Computed values

When N on O's site with added H near the interface of amorphous Al2O3 on amorphous In3GaZn2O8 (6.9 Å into the amorphous In3GaZn2O8 from interface 1) is calculated with HSE06 (remark: one site in one model; the glass itself may hold the carrier; includes a wider rearrangement of the stack; an unsure charge correction; its depth differs with its charge; this method missed its lab check), the transition level above valence band of amorphous In3GaZn2O8 (+6/+5) is 1.60 eV and the transition level above valence band of amorphous In3GaZn2O8 (+5/0) is 1.62 eV.

We ran HSE06 on r2SCAN+rVV10 geometries on rock salt Zn0.67Mg0.33O with In on 12.5% of the cation sites and compensating vacancies on 6.25% of the cation sites (stress-free, one quasi-random Zn23Mg16In6O48 cell) (remark: not checked against measurements) and found that its highest filled level relative to the wurtzite phase's (aligned at the anions) is 0.25 eV and its lowest empty level relative to the wurtzite phase's (aligned at the anions) is 0.57 eV.

We ran r²SCAN on Y,Nb:HfO2, orthorhombic Pbcn, 6.25% Y + 6.25% Nb on cation sites (lattice-matched to the polar phase's (001) plane under -2% biaxial strain, own minimum-energy orientation, cation disorder from a single Hf28Y2Nb2O64 SQS) (remark: not checked against measurements) and found that its shortest edge of the pseudocubic cell is 4.942 Å, its middle edge of the pseudocubic cell is 5.152 Å and its longest edge of the pseudocubic cell is 5.759 Å.

When a K_i center in tetragonal MgZnSe2 [P-4m2] (chemically ordered alloy) is calculated with r2SCAN+rVV10 with HSE06 band edges (remark: the carriers may be the host's own; a lower state may be missing), the zero phonon line (hole capture at charge 0) is 2.57 eV, the relaxation energy (hole capture at charge 0) is 0.65 eV and the emission width at 300 K (hole capture at charge 0) is 0.44 eV.

We ran r²SCAN on a Bi-for-Al substitution in rhombohedral perovskite lanthanum aluminate (N↑ − N↓ equivalent to 0 μB at q = +2 and 1 μB at q = +1) (remark: one charge is never the lowest (negative U); such barriers missed their lab check, and real ones can be far lower) and found that its Marcus capture barrier (electron capture at charge +2) is 0.15 eV, its classical capture barrier from the configuration-coordinate curves (hole capture at charge +1) is 0.34 eV and its Marcus capture barrier (hole capture at charge +1) is 0.21 eV.

We ran r²SCAN on the P_Si-V_Si complex in α-quartz SiO2 [P3_221] (spin-polarized, total moment 1 μB at charge state -2 and 0 μB at charge state -3, not the lowest-energy structure but a metastable one at charge state -3) (remark: one charge is never the lowest (negative U); an unsure charge correction; this method missed its lab check) and found that its transition level above valence band (-2/-3) is 4.55 eV and its transition level below conduction band (-2/-3) is 2.06 eV.

When a bilayer of GaSe-type In2SSe (Se-In-In-S from the bottom) on GaSe-type In2SSe (S-In-In-Se from the bottom) in AbbA CbbC stacking (sites lettered from the bottom, anions in capitals) is calculated with optB86b-vdW (remark: not checked against measurements), the valence band maximum relative to the vacuum above is -6.122 eV and the conduction band minimum relative to the vacuum above is -5.006 eV.

When an Os_In center in bixbyite In2O3 (indium site having 6 oxygen neighbours, mean distance 2.19 Å, excess of spin-up over spin-down worth 2 μB at charge +3 and 3 μB at charge +2, charge +2 relaxed to a metastable form) is calculated with HISS + one-dimensional multiphonon theory with HSE06 coupling (remark: from an extrapolated curve; other routes probably dominate; such values missed their lab check badly, and real capture can be far faster), the direct multiphonon capture cross-section at 300 K (electron capture at charge +3) is 2.8e-20 cm².

When an O atom (bonded to 1 In and 3 Zn at 1.90 to 2.20 Å) in amorphous oxide of In and Zn in the atomic ratio 1:2 (defect-free quenched configuration #5) is calculated with r²SCAN (remark: such values missed their lab check; a learned potential made the glass; the sign means little, as η is near 1), the quadrupole coupling C_Q of ¹⁷O is -1.87 MHz and the field-gradient asymmetry η is 1.

When an In atom (bonded to 5 O at 2.12 to 2.18 Å) in amorphous oxide of In and Zn in the atomic ratio 1:5 (defect-free quenched configuration #3) is calculated with HSE06 on r2SCAN geometries (remark: such values missed their lab check, which had only other elements; a learned potential made the glass; the sign means little, as η is near 1), the quadrupole coupling C_Q of ¹¹⁵In is 153 MHz.

When a free-standing (111) film of 6 cation layers cut from monoclinic (P21/c) Hf0.5Zr0.5O2 (Hf and Zr in alternate planes, bare, doped with 2 Gd for Hf and 1 O vacancy per 49 Å² cell, dopants in the second cation layer) is calculated with PBEsol on r2SCAN+rVV10 geometries (remark: not checked against measurements), the solution energy (taking up bixbyite Gd2O3 and giving off monoclinic HfO2) is 0.048 eV per Gd and the change on doping in the vacuum-level step (face near the dopants minus far face) is -0.72 eV.

When the Be_Al-Si_Al complex in B3 AlAs (Cs geometry, charge q = 0) is calculated with PBEsol at r2SCAN's lattice, the mean distance from Be to 4 As neighbours (for the defect's Be, 64-site cell, one k-point) is 2.295 Å and the mean distance from Si to 4 As neighbours (for the defect's Si, 64-site cell, one k-point) is 2.406 Å.

When an O atom (of a hydroxyl; neighbours In at 2.17 Å (which has 6 O), Ga at 2.28 Å (6 O), In at 2.35 Å (5 O); H at 0.979 Å; 0.98 Å from the defect) at interstitial H (charge -1; as a hydroxyl; nearest metals In at 2.5 Å, In at 2.7 Å, In at 2.8 Å, Ga at 2.8 Å and Ga at 2.9 Å) in amorphous phase of In-Ga-Zn-O with 10:1:1 cation stoichiometry is calculated with HSE06 ΔSCF on r2SCAN geometries (remark: a learned potential made the glass; it may ionize in a larger cell; metals trap two of the electrons, and in HSE06 such forms are almost never as stable as charge +1; without the cell's charged background, about 0.2 eV higher per unit of positive charge), the core-level O 1s binding-energy shift (relative to its element's mean in the defect-free film) is 0.91 eV.

We ran optB88-vdW//rev-vdW-DF2 on CoI_ads → Co_ads + I_ads on the (0001) surface of cobalt (remark: the same calculation in rev-vdW-DF2 missed its lab check) and found that its activation barrier from the adsorbed reactant is 0.07 eV.

When one lead atom on an unsupported 1T-phase PtS2 monolayer with one sulfur vacancy on the upper side is calculated with HSE06+rVV10 on r2SCAN+rVV10 geometries (remark: the same calculation in r2SCAN+rVV10 missed its lab check; may not be converged), the energy relative to the free atom (at the transition state for passing through) is -0.88 eV and the energy relative to an adatom on the pristine sheet (at the transition state for passing through) is 0.67 eV.

We ran r²SCAN on C on B's site next to a vacancy of N in h-BN [P63/mmc] (at the measured lattice, charge 0, atom: B with 2 N at 1.46 to 1.53 Å and 1 B at 1.99 Å, 1.3 Å from the defect) (remark: the vacancy's electrons may be shared out unevenly) and found that its Bader charge of B (ground state) is 1.47 e and its change in the Bader charge of B (from the perfect crystal) is -0.75 e.

We ran RPBE ΔSCF on r2SCAN+rVV10 geometries on a C atom (bonded to 3 C, and to W of the surface) of intact adsorbed (2,4-dimethylpentadienyl)(ethylcyclopentadienyl)ruthenium on pristine tungsten (110) substrate (surface coverage 0.88 nm⁻²) (remark: not checked against measurements; partly dissociated, with a bond stretched by over 18%) and found that its core-level C 1s binding-energy shift (relative to C bonded to 3 C and Ru in gaseous Ru(EtCp)(dmpd), 1.43, 1.43, 1.51 and 2.15 Å from its heavy neighbours, after adding the adsorbate-free surface's work function) is -1.28 eV.

When an O atom (bonded to 4 Zn; 3.55 Å from the defect) at interstitial H (charge -1; as a hydroxyl; nearest metals Zn at 2.5 Å, Ga at 2.5 Å, Zn at 2.6 Å, Ga at 2.7 Å and Zn at 2.8 Å) in amorphous phase of In-Ga-Zn-O with 1:1:2 cation stoichiometry is calculated with HSE06 on r2SCAN geometries (remark: such values missed their lab check; a learned potential made the glass; metals trap two of the electrons, and in HSE06 such forms are almost never as stable as charge +1; includes a lasting rearrangement of the glass), the quadrupole coupling C_Q of ¹⁷O is 2.34 MHz.

We ran PBEsol on HSE06 geometries on the As_Si-Cl_C complex in 4H-SiC (4H, charge -1, S = 1/2, hexagonal C and Si sites, approx. C1 symmetry) and found that its net spin on all the As atoms is 0.00 electrons, its net spin on all the C atoms is 0.32 electrons, its net spin on all the Cl atoms is 0.02 electrons and its net spin on all the Si atoms is 0.67 electrons.

We ran HSE06-D3(BJ)//r2SCAN+rVV10 on the etch step (*Ge)2(*GeH)Ge• + Br2(g) → (*Ge)2(*GeH)GeBr + Br(g) (the dangling bond taking Br from Br2) on Ge(100)(2×1) with two H atoms per dimer (one on each Ge) (1.28 nm² slab model) (remark: not checked against measurements; other bonds change too; without the halogen atom's spin-orbit coupling) and found that its reaction energy (from the separated reactants to the separated products) is -1.17 eV and its reaction energy (from the separated reactants to the adsorbed products, before desorption) is -2.37 eV.

When one Mo adatom on 0.25 ML S/Pt(111) is calculated with RPBE (remark: not checked against measurements; the adatom is metastable, as it's lower once it enters or rearranges the surface; it has partly or wholly broken a bond of the surface; the added element's arrangement is assumed), the hopping diffusion barrier in the easiest direction is 0.470 eV.

When a Li_C center in cubic C [Fd-3m] (charge state +1, S = 1, approximately C_3v symmetry) is calculated with DD-PBE0 on HSE06 geometries (remark: may be spin-contaminated), the net spin on all the C atoms is 1.79 electrons and the net spin on all the Li atoms is 0.21 electrons.

When the recoil ejection of Br from the surface of amorphous HfO2 with 2 Br substituted for each O at 0.8 per nm², from the bare surface (Br atom 0.40 Å below the topmost atom, with 2 Br-Hf bonds to the surface, recoil along the outward surface normal, 1.19 nm² cell, 0 K) is calculated with r²SCAN (remark: a learned potential made the glass), the mean length of its Br-Hf bonds to the surface (before the kick) is 2.75 Å, the Bader charge of the kicked Br (before the kick) is -0.64 e and the mean Bader charge of the Hf bonded to it (before the kick) is 2.57 e.

When the Al_Ga-Ca_Ga complex in beta-Ga2O3 (charge -1, on the Ga site with 6 O at 1.94 to 2.07 Å, atom: Ca with 6 O at 2.16 to 2.32 Å, part of the defect) is calculated with PBEsol ΔSCF on r2SCAN geometries (remark: such values missed their lab check, which had only other elements), the core-level Ca 2p binding-energy shift (relative to Ca on Ga's site at charge -1) is 0.01 eV.